DFT results

Within r2SCAN with spin–orbit coupling, electrons in the conduction band of Ruddlesden–Popper Nd2Ti2O5S2 (remark: The undoped crystal's own electrons and holes change the coefficient by 10 μV/K or more up to 10¹⁸ per cm³ at 900 K, and the second set's often at heavier doping and lower temperature too. Those values hang on the gap, and on giving electrons and holes the same relaxation time. r2SCAN usually makes a gap too narrow. In the DFT code and without spin-orbit coupling, HSE06 gives these bands a gap of 2.02 eV) is found to have a thermopower S with 1e+18 carriers/cm³ at 300 K of -567 μV K⁻¹, a thermopower S with 1e+19 carriers/cm³ at 300 K of -369 μV K⁻¹, a thermopower S with 1e+20 carriers/cm³ at 300 K of -177 μV K⁻¹ and a thermopower S with 1e+21 carriers/cm³ at 300 K of -33 μV K⁻¹. BaHgGeSe4 (Ama2) was studied in r2SCAN+rVV10, where its formation enthalpy equals -0.95 eV per atom. Within DFT-r2SCAN, Cu2ZnSiTe2S2 (Fmm2) (absolute temperature 300 K) is found to have a median mean free path of heat carriers of 90 nm, a v_median of heat-carrying phonons of 2.2 km s⁻¹ and a median lifetime of heat-carrying phonons of 36 ps. Ti4VRh3 (I4/mmm) was studied in DFT-r2SCAN, where its plasma frequency along the a axis equals 2.7 eV and its Drude plasma energy ħω_p in the c direction equals 1.9 eV. Within DFT-r2SCAN, CaLaAgF6 (P3) is found to have a specific heat capacity at constant volume c_V (T = 298 K) of 0.503 J g⁻¹ K⁻¹. Electrons in AgRh(SO4)2 (C2/m) was studied in r2SCAN with spin–orbit coupling, where its thermopower S with 1e+18 carriers/cm³ at 600 K equals -776 μV K⁻¹, its thermopower S with 1e+19 carriers/cm³ at 600 K equals -578 μV K⁻¹, its thermopower S with 1e+20 carriers/cm³ at 600 K equals -380 μV K⁻¹ and its thermopower S with 1e+21 carriers/cm³ at 600 K equals -184 μV K⁻¹. Within DFT-r2SCAN, Mg2ZnWN4 (I-42m) is found to have a root-mean-square displacement of Mg along one axis at 298 K of 0.075 Å, a root-mean-square displacement of Zn along one axis at 298 K of 0.080 Å, a root-mean-square displacement of W along one axis at 298 K of 0.056 Å and a root-mean-square displacement of N along one axis at 298 K of 0.073 Å. Y3GaS6 (Cmc21) was studied in DFT-r2SCAN (remark: signs depend on the cell's orientation), where its r33 equals 2.46 pm/V, its r23 equals -1.73 pm/V, its r42 equals -1.30 pm/V, its r13 equals -1.03 pm/V and its r51 equals -0.90 pm/V.